{"formula": "the reaction SiHF3* → SiHF2* + F* on Ir(211)", "xc": "RPBE//rev-vdW-DF2", "remark": "it probably has a faster way to split; DFT didn't follow the whole path", "energy of the activated complex relative to the reactant in the gas phase [eV]": 1.15}
{"formula": "substitutional N on the O site near the amorphous Al₂O₃/bixbyite In₂O₃(001) interface", "case": "at a depth of 7.2 Å from interface 1 in bixbyite In₂O₃", "xc": "TASK", "remark": "one site in one model; a metastable level in HSE06; the same calculation in HSE06 missed its lab check", "+2/+1 transition level above the VBM of bixbyite In₂O₃ [eV]": 0.89, "+1/0 transition level above the VBM of bixbyite In₂O₃ [eV]": 0.48}
{"formula": "Al–Cl bond scission in Al(Me-amd)Cl₂* yielding Al(Me-amd)Cl* + Cl* on the Al/Ni termination of NiAl(110)", "case": "Me-amd: N,N'-dimethylacetamidinate", "xc": "RPBE//rev-vdW-DF2", "remark": "this method puts whole depositions too far uphill", "reaction energy E_rxn, non-interacting separate adsorbates [eV]": 0.21}
{"formula": "monoclinic hafnium oxide", "case": "Niᵢ defect, q = -1, S = 1/2, approximately C1 symmetry", "xc": "PBEsol on HSE06 geometries", "remark": "this charge is never the stable one", "integrated spin density summed over all Hf sites [electrons]": 0.30, "integrated spin density summed over all Ni sites [electrons]": 0.43, "integrated spin density summed over all O sites [electrons]": 0.27}
{"formula": "clean (001)-oriented Si₀.₅Ge₀.₅ surface with a 2×1 surface unit cell", "case": "reaction SiH4(g) → SiH3* + H* (dissociative adsorption) at the two atoms of one dimer (bare Si and bare Si), cell cross-section 2.46 nm² parallel to the surface", "xc": "r2SCAN+rVV10", "remark": "one random arrangement of the alloy", "d(Si–Si) at the TS (bond formed) [Å]": 2.79, "TS distance between the H and Si atoms that become bonded [Å]": 1.61, "R(Si-H) in the transition-state geometry, bond broken [Å]": 1.71, "lower bound on the TS imaginary frequency [cm^-1]": 177}
{"formula": "bare Cu(111)", "case": "C atom (bonded to H and 2 C, and to Cu of the surface; one of 2 alike) of intact adsorbed benzaldehyde, coverage 1.14 per nm²", "xc": "r2SCAN on r2SCAN+rVV10 geometries", "Q_Bader of C (ground state) [e]": -0.02, "atoms-in-molecules (AIM) charge on C with the core vacancy present and its charge counted [e]": -1.29, "extra electrons in the adsorbate's Bader volumes with the core hole relative to the ground state (overestimate of charge transfer)": 0.86, "max–min spread in initial-state C 1s chemical shifts among like atoms [eV]": 0.05}
{"formula": "monoclinic ZrO2", "sg": "P21/c", "case": "interstitial Zr, charge -1, spin 1/2, about C1 symmetry, nucleus: Zr with 7 O at 2.10 to 2.36 Å and 1 Zr at 2.63 Å, 5.11 Å from the atom with the most spin", "xc": "DD-PBE0 on HSE06 geometries", "remark": "hardly checked against measurements for such a metal; much of the isotropic part may be the PAW potential's error; the isotropic part is numerically unsure by about 3 MHz; the orbital term is left out, and may be large; the isotropic part lacks core polarization", "⁹¹Zr Fermi contact term A_iso [MHz]": 29.4}
{"formula": "gas-phase dissociation Si(SiMe3)F3 → Si(SiMe3)F2 + F", "xc": "PBE0-D3(BJ)//ωB97X-D3(BJ)", "remark": "not checked against measurements", "BDE at 0 K [eV]": 6.58}
{"formula": "clean silicon (001) surface with a 2×1 reconstruction", "case": "reaction 2 P (top layer) → P2(g) + a dimer vacancy (desorption of a group V dimer) at the two atoms of one dimer (bare P and bare P), cell cross-section 2.36 nm² parallel to the surface", "xc": "r2SCAN+rVV10", "remark": "not checked against measurements; its electronic state is in doubt", "reaction energy ΔEr to the isolated products [eV]": 5.07}
{"formula": "isolated Sn atom on defective free-standing ML 1T-PtSe₂ (one V_Se, upper Se sublayer)", "xc": "rev-vdW-DF2 on r2SCAN+rVV10 geometries", "remark": "not checked against measurements; from below, a trap on the path costs more to leave; leaving the opening costs more", "Eb(top→bottom) through the sheet, referenced to the landing site [eV]": 1.74, "through-layer migration barrier for an atom landing on the lower face, relative to its landing site [eV]": 0.83}
{"formula": "gaseous CoMe(CO)2⁺", "case": "doublet, cation of: dicarbonyl(methyl)cobalt", "xc": "ωB97X-D3(BJ)", "remark": "a ground state's spin is unsure", "stockholder (Hirshfeld) charge on Co [e]": 0.42, "sum of Hirshfeld atomic charges over the CH3 ligand [e]": 0.13, "minimum Hirshfeld fragment charge of one carbonyl ligand [e]": 0.22, "most positive carbonyl ligand charge (Hirshfeld) [e]": 0.23, "Hirshfeld Nα − Nβ for the Co atom": 1.25, "Hirshfeld spin population on the methyl ligand": -0.22}
{"formula": "amorphous In-Zn-O with In:Zn = 1:2", "case": "O atom (bonded to 2 In and 2 Zn; 3.76 Å from the defect) at interstitial H (charge -1; as a hydroxyl; nearest metals Zn at 2.5 Å, Zn at 2.5 Å, In at 2.5 Å, Zn at 2.6 Å and Zn at 2.8 Å)", "xc": "DFT-r2SCAN", "remark": "not checked against measurements; a learned potential made the glass; metals trap two of the electrons, and in HSE06 such forms are almost never as stable as charge +1; without the cell's charged background, about 0.2 eV higher per unit of positive charge; with the core hole its sign may differ", "initial-state chemical shift of the O 1s binding energy from its mean in the defect-free film [eV]": 0.03, "initial-state oxygen 1s core-electron binding energy minus that of the same atom without the defect [eV]": 0.00}